DFT results

Within r²SCAN with HSE06 band edges, the point defect Li(Al) in monoclinic ordered Sc0.125Al0.875N (space group Cm) (ordered alloy, Wyckoff position 2a, neighbors: 4 N, mean distance 1.91 Å, optimal growth conditions for incorporation on this site, element-referenced chemical potentials Li: -0.56 eV, Al: -2.23 eV) (remark: a lower state may be missing; the host itself is unstable; the chemical potentials are unsure; not checked against measurements) is found to have a formation energy E_f of the defect with charge -2 for a Fermi level at the top of the valence band of 7.38 eV and a formation energy with the Fermi level at midgap of 2.03 eV. Within HSE06, Rh on Zr's site in HfZrO4 (space group Cmmm) (with the pure elements as reservoirs) (remark: an unsure finite-size correction; a hybrid suits this metal reservoir poorly; not checked against measurements) is found to have a formation energy E_f of the defect with charge -5 for a Fermi level at the top of the valence band of 29.32 eV. The point defect W(i) in C-type Sc2O3 (each chemical potential set to the energy per atom of the pure element) was studied in HSE06 (remark: a lower state may be missing; an unsure finite-size correction; a hybrid suits this metal reservoir poorly; not checked against measurements), where its formation energy E_f of the defect with charge +6 for a Fermi level at the top of the valence band equals -9.86 eV.